Simulation summary

Compound & Space group & System & Theory & Remark & Result \\
\hline
β-lithium sulphate & P2$_1$/c & uniaxially strained by -2.25% along [010], zero transverse strain & PBEsol & - & strain energy per atom 1.412 meV atom⁻¹; σ$_{uniaxial}$ (tensile > 0) -1.692 GPa \\
ordered Cd$_{0.5}$Zn$_{0.5}$O & Cm & uniaxial [010] strain of +0.5% & PBE & - & strain energy per atom 0.075 meV atom⁻¹; σ$_{uniaxial}$ (tensile > 0) 0.393 GPa \\
BaScInSi2 & Cmmm & +2.4% biaxial strain in the (001) plane & PBE & doubtful & strain energy per atom 3.928 meV atom⁻¹ \\
HfSe$_8$Ti$_2$Zr & Pmm2 & [100], [010] shear strain component = +5.4% & PET-MAD-S 1.6+D3(BJ) (machine-learned potential) & - & strain energy per atom 7.282 meV atom⁻¹; shear stress 1.757 GPa \\